r²SCAN predicts that CaAu2In [P63/mmc] has an average Bader charge of Ca of 1.44 e, an average Bader charge of Au of -0.95 e and an average Bader charge of In of 0.46 e.